Calculated properties

1. Ag$_2$CrO$_2$(10$\bar{1}$0) surface (P$\bar{3}$m1), 7.6 Å film: HSE density of states within about 0.2 eV of the Fermi level 0.134 states/eV per atom, spin polarisation near the Fermi level 37.10 %, largest spin moment on one atom 2.613 μB
2. YPdAs (P63mc), (11-20) surface, 6.4 Å film: GGA-PBEsol density of states within about 0.2 eV of the Fermi level 0.283 states/eV per atom
3. Ag$_2$Zn$_3$Ga$_2$(100) surface (C2/m), 4.3 Å film: r²SCAN (remark: doubtful) density of states within about 0.2 eV of the Fermi level 0.411 states/eV per atom
4. V9W (P21/m), (010) surface, 4.2 Å film: GGA-PBEsol density of states within about 0.2 eV of the Fermi level 1.644 states/eV per atom